Calculated properties

VRe (R-3m, No. 166) by LDA (remark: doubtful: it includes the strain energy of another functional's geometry) -> energy relative to the Imma structure 370.2 meV/atom
AuAgSn4 (C2/m, No. 12) by r²SCAN-L (remark: doubtful: it includes the strain energy of another functional's geometry) -> energy relative to the Imma structure -15.18 meV/atom